{"compound": "AsCaIMg", "space_group": "No. 166", "method": "rVV10", "energy of formation [eV/atom]": -1.33}
{"compound": "Sc2Ga2AlN5", "space_group": "R3m", "method": "r2SCAN+rVV10", "hole mass (harmonic mean over directions) [m_e]": 0.737}
{"compound": "SbNTe", "space_group": "P21/c", "method": "rVV10", "mean distance from the Te site to its 2 nearest neighbours [Å]": 2.880}
{"compound": "Mg3IrAu2", "space_group": "P4/mmm", "method": "r2SCAN meta-GGA", "energy of formation [eV/atom]": -0.53}
{"compound": "In2NP", "space_group": "No. 156", "method": "BEEF-vdW", "lowest optical phonon at the zone centre (negative if imaginary) [cm⁻¹]": 42.66}
{"compound": "S3Y2", "space_group": "No. 164", "method": "rVV10", "lowest optical phonon at the zone centre (negative if imaginary) [cm⁻¹]": 87.79}
{"compound": "Co2FeNi5", "space_group": "No. 10", "method": "DFT-LDA", "net moment [μB/atom]": 1.10}
{"compound": "PtSc3Zn2", "space_group": "No. 164", "method": "HSE06 hybrid DFT", "density of states within about 0.2 eV of the Fermi level [states/eV per atom]": 0.497}
{"compound": "Ba2CuSe3", "space_group": "No. 71", "method": "HSE06 hybrid DFT", "density of states within about 0.2 eV of the Fermi level [states/eV per atom]": 0.101, "shear modulus (Hill average) [GPa]": 21.85, "Young's modulus (Hill average) [GPa]": 55.66, "Poisson's ratio (Hill average)": 0.274, "longitudinal speed of sound in a polycrystal [km/s]": 3.653, "transverse speed of sound in a polycrystal [km/s]": 2.039}
{"compound": "ZnCrF6", "space_group": "R-3", "method": "HISS", "computed band gap [eV]": 4.50}
{"compound": "BaLaNO", "space_group": "No. 160", "system": "+1% biaxial strain in the (10-10) plane", "method": "MACE-MPA-0 (machine-learned potential)", "energy relative to the unstrained cell [meV/atom]": 1.970, "mean in-plane stress, positive in tension [GPa]": 1.540}
{"compound": "AlBN2", "space_group": "No. 160", "method": "SCAN", "computed smallest direct gap [eV]": 4.441}
{"compound": "Co2Sb2TaV", "space_group": "No. 115", "method": "HSE06 hybrid DFT", "energy of formation [eV/atom]": -0.23}
{"compound": "GeSiO4", "space_group": "C2221", "method": "DFT (PBEsol)", "bulk modulus [GPa]": 16}
{"compound": "Ta4Ni3", "space_group": "P6/mmm", "method": "r2SCAN meta-GGA", "volume [Å³/atom]": 14.6}
{"compound": "Mn2As", "space_group": "P4/nmm", "system": "+2% uniaxial strain along [100]", "method": "PET-OMat-S (machine-learned potential)", "remark": "without LO-TO splitting", "top optical phonon [cm-1]": 305}